First-principles data

With rVV10, we obtain for L12 YbIn₃ a formation enthalpy of -0.34 eV per atom.